compound & space group & method & remark & theoretical direct gap Eg,dir [eV] \\
\hline
YAgO2 & P6_3/mmc & DFT-PBEsol & - & 1.644 \\
LiSr2NS & P4/mmm & DFT (LDA) & doubtful: the gap is so narrow that the bands may be crossed or inverted & 0.353 \\